| Formula | Space group | Case | Theory | Remark | Result |
|---|---|---|---|---|---|
| Sn_i (intralayer) in free-standing monolayer 1T-SnS2 | - | - | rev-vdW-DF2 | the same atoms are lower as another defect; not checked against measurements | binding energy of the free neutral atom to the sheet (positive if bound) 1.72 eV |
| reaction (Cp)* → CHCHCHCHCH* on Ni/Si-terminated NiSi(010) (axes b < a < c) | - | - | r2SCAN+rVV10//rev-vdW-DF2 | the same calculation in rev-vdW-DF2 missed its lab check; the barrier may be too low, as DFT didn't follow the whole path | reaction barrier measured from the adsorbed reactant 1.29 eV |
| gas-phase dissociative electron attachment e⁻ + GeH3(NHtBu) → GeH2(NHtBu)⁻ + H | - | - | ωB97M-V//ωB97X-D3(BJ) | not checked against measurements | Eth (thermochemical, 0 K) 1.85 eV |
| GaAs (gallium arsenide) | F-43m | substitutional Cu on the Ga site at the Ga-core 90° Shockley partial, Burgers vector 1/6⟨112⟩, line along ⟨110⟩, glide plane (111), core structure: glide set, with the double-period reconstruction, one defect per 16.0 Å of line | HSE06 on r2SCAN geometries | the same calculation in r2SCAN missed its lab check in Si | segregation energy to the dislocation with EF at VBM + 0.45 eV, sign chosen so that positive means attraction 1.52 eV; segregation energy to the dislocation with EF at VBM + 1.19 eV, sign chosen so that positive means attraction -0.16 eV |
| adsorbed CH3 on the Al/Ir-terminated (110) surface of IrAl | - | supercell area of 1.02 nm² | RPBE//rev-vdW-DF2 | not checked against measurements | adsorption energy per adsorbate averaged over the adlayer, 9.8 per square nanometre, negative if bound -1.18 eV; adsorption energy per adsorbate averaged over the adlayer, 10.8 per square nanometre, negative if bound -1.00 eV; adsorption energy per adsorbate averaged over the adlayer, 11.7 per square nanometre, negative if bound -0.84 eV |
| YMgCu4 intermetallic | F-43m | geometry optimized at the r²SCAN level | PBEsol + Boltzmann transport with a constant mean free path | the same calculation in r2SCAN missed its lab check | apparent carrier concentration from the magnitude of the mean Hall coefficient at 295 K 7.20 ×10²² cm⁻³; Hall mobility per nanometre of carrier mean free path (T = 295 K) 0.669 cm² V⁻¹ s⁻¹ |
| the gas-phase reaction CH3NCHC(CH2)OH → CH2CCHNCH2 + H2O | - | - | ωB97M-V//PBE0-D3(BJ) | this method missed its lab check on main-group barriers | Eyring activation enthalpy at 298 K (single step) 344.0 kJ mol⁻¹ |
| bond scission of adsorbed CH2NCH2 that gives CH2NCH* and H* on copper (111) | - | - | harmonic transition-state theory on r2SCAN+rVV10//rev-vdW-DF2 | the same calculation in rev-vdW-DF2 missed its lab check on barriers | decadic logarithm of the forward rate coefficient in s⁻¹ at 200 °C 1.2; decadic logarithm of the forward rate coefficient in s⁻¹ at 300 °C 3.4; decadic logarithm of the forward rate coefficient in s⁻¹ at 400 °C 4.9; log10 of the backward rate constant in site⁻¹ s⁻¹ at 300 °C and unit coverages 7.6 |
| acetic acid adsorbed on fluorinated wurtzite ZnO(10-10), with 11.9 F per nm² | - | adsorbed as the whole molecule, 0.75 per square nanometre | RPBE-D3//r2SCAN+rVV10 | not checked against measurements; the surface is metastable, as it has a lower form | energy of adsorption, negative when adsorption is favorable -0.85 eV |
| Au3Cd intermetallic | Pm-3m | geometry optimized at the r²SCAN level | r2SCAN with spin–orbit coupling + Boltzmann transport with a constant mean free path | not checked against measurements | Δρ⊥/ρ0 (orbital, averaged over three axes, Bλ = 100 T·nm) 2.1 %; Δρ⊥/ρ0 (orbital, averaged over three axes, Bλ = 1000 T·nm) 41 %; longitudinal orbital MR (three-axis average, field × mean free path = 100 T nm) 1.2 %; longitudinal orbital MR (three-axis average, field × mean free path = 1000 T nm) 17 % |
| CuAl2 | I4/mcm | C-O pair (interstitial C and interstitial O), θ phase structure, 96-site supercell, 4.61 Å apart, sharing no host neighbours, C beside 4 Al, O beside 4 Al | PBEsol on rescaled r2SCAN geometries | not checked against measurements | binding energy (positive for attraction) -0.027 eV |
| gaseous Co(SiCl3) | - | name: (trichlorosilyl)cobalt | ωB97M-V//ωB97X-D3(BJ) | - | Co 3d weight in the hole orbital created by vertical ionization 98 %; r_rms of the orbital vacated on vertical ionisation 0.8 Å |
| pristine NiAl(110) | - | Br atom (in Br3Si; bonded to Si; one of 2 alike) of reacted SiBr4 (split into Br3Si (on Al and Ni) and Br (on Al and Ni)), 1.08 nm⁻² coverage | r2SCAN ΔSCF on r2SCAN+rVV10 geometries | its lab check passed, but had no case like this; other products may be lower | Fermi-referenced Br 3d5/2 XPS binding energy calibrated to a single measured peak 69.26 eV |
| amorphous In-Ga-Zn oxide (In:Ga:Zn = 1:3:6) | - | In atom (bonded to 5 O; 2.68 Å from the defect) at interstitial H (charge +1; as a hydroxyl; nearest metals Zn at 2.5 Å, Zn at 2.5 Å, In at 2.7 Å, Ga at 2.9 Å and Zn at 3.0 Å) | DFT (r2SCAN) | not checked against measurements; a learned potential made the glass; the structure isn't a minimum in HSE06; without the cell's charged background, about 0.2 eV higher per unit of positive charge; with the core hole its sign may differ | initial-state In 1s core-level shift (CLS) from the mean In binding energy in the defect-free film 0.29 eV; In 1s binding energy shift in the initial-state approximation, relative to the same atom without the defect 0.09 eV |
| AlN:Mg,Hf (25 and 25 cat%, respectively), layered hexagonal structure with the layers fixed flat | - | zero external stress, random alloy modelled by one Al24Mg12Hf12N48 SQS | DFT-LDA | the same calculation in HSE06 missed its lab check | theoretical electronic band gap (counting any defect levels) 1.16 eV |
| bond scission of adsorbed Al(CH3)F2 that gives Al(CH3)F* and F* on molybdenum (321) | - | - | harmonic transition-state theory on RPBE//rev-vdW-DF2 | - | decadic logarithm of the forward rate coefficient in s⁻¹ at 200 °C 11.0; decadic logarithm of the forward rate coefficient in s⁻¹ at 300 °C 11.4; decadic logarithm of the forward rate coefficient in s⁻¹ at 400 °C 11.6; log10 of the backward rate constant in site⁻¹ s⁻¹ at 300 °C and unit coverages 8.4; log10 of the reactive sticking coefficient at 300 °C 0.0 |
| GaN (gallium nitride) | - | Pt interstitial defect, most favourable atomic arrangement for each defect charge | hybrid DFT (HSE06) | not checked against measurements | formation energy change ΔE_form at the VBM for defect charge +2 and a -1.5% hydrostatic change in cell volume 432 meV; formation energy change ΔE_form at the VBM for defect charge +2 and a +1.5% hydrostatic change in cell volume -416 meV; strain-induced shift in formation energy under -2% in-plane biaxial strain on (001), q = +2, EF = E_VBM 910 meV; strain-induced shift in formation energy under +2% in-plane biaxial strain on (001), q = +2, EF = E_VBM -596 meV; formation energy at -1% strain under [100] uniaxial stress relative to the unstrained crystal, charge state +2, energetically most favourable orientation, Fermi level at the valence band maximum 220 meV; formation energy at +1% strain under [100] uniaxial stress relative to the unstrained crystal, charge state +2, energetically most favourable orientation, Fermi level at the valence band maximum -82 meV |
| SiO2-covered Si(001) (model #3) | - | Si atom (bonded to 3 Si at 2.27 to 2.37 Å; 0.0 Å from the defect's centre; 1.4 Å into the Si from the interface) at a Si dangling bond (backed by three Si, a model of the Pb1 centre) (charge +1; 1.4 Å into the Si from the interface) in a stack | hybrid DFT (HSE06) | one small model of the interface | q_IAO(Si) in the ground state 0.14 e |
| beta-silicon nitride | - | Os substituting for Si, spin state with total moment 0 μB for defect charge 0 and 1 μB for defect charge -1 | HISS | from an extrapolated curve; such barriers missed their lab check, and real ones can be far lower | ΔEb for electron capture, q = 0 (classical, from potential energy curves along the configuration coordinate) 1.07 eV |
| a shorted capacitor of tetragonal (P4mm) BaTiO3 (001) between SrO-ended SrRuO3(001) electrodes | - | 17 cation planes thick, ending in TiO2, cubic perovskite SrRuO3 strained to fit the film, abrupt single-domain model, at the interface that the polarization points away from | r2SCAN+rVV10 | not checked against measurements | area-normalised count of contacts from film titanium to electrode strontium 25.4 per nm²; shortest contact distance between film Ti and electrode Sr atoms 3.40 Å; average Ti(film)–Sr(electrode) bond length 3.40 Å; area-normalised count of contacts from film barium to electrode strontium 6.4 per nm²; shortest contact distance between film Ba and electrode Sr atoms 3.90 Å; average Ba(film)–Sr(electrode) bond length 3.90 Å |
| gas-phase dissociative electron attachment e⁻ + Co(CO)(NO)(CNMe) → Co(CO)(NO)⁻ + CNMe | - | CNMe: methyl isocyanide | PBE0-D3(BJ)//ωB97X-D3(BJ) | not checked against measurements | Eth (thermochemical, 0 K) 0.11 eV |
| amorphous 1:2:1 indium-gallium-zinc oxide | - | O atom (bonded to 2 In and 2 Ga; 2.73 Å from the defect) at interstitial H (charge -1; as H on metal; nearest metals Ga at 1.5 Å, Ga at 2.7 Å, In at 2.8 Å, Ga at 3.0 Å and Ga at 3.0 Å) | LAK on r2SCAN geometries | such values missed their lab check; a learned potential made the glass; usually not the lowest form at this charge; includes a lasting rearrangement of the glass | NQCC C_Q for ¹⁷O 2.00 MHz |
| the gas-phase dissociation Si2HCl5 → SiCl3 + SiHCl2 | - | parent molecule: pentachlorodisilane | B2GP-PLYP-D3(BJ)//ωB97X-D3(BJ) | not checked against measurements | D_0 3.26 eV |
| phosphosilicate glass (P/Si molar ratio 0.125, simulated as Si32P4O74) | - | reaction Si-O + HBr → Si-Br + H-O of one molecule with one Si-O bond, averaged over 3 representative bonds | rev-vdW-DF2 on r2SCAN+rVV10 geometries | the same calculation in r2SCAN+rVV10 missed its lab check on reaction energies; the glass is a bond-switching model; at some sites the attacked bond doesn't fully break | energy of the product minus that of the free molecule plus the empty glass 1.04 eV |